Computed values

Calculations on Nb4Rh4As3P in #6 with r²SCAN yield a lattice constant a of 6.445 Å, a lattice constant b of 3.836 Å, a lattice constant c of 7.343 Å, a density of 9.505 g/cm³, a mean distance to the nearest neighbour of 2.468 Å and a β of the conventional cell of 90.03 °.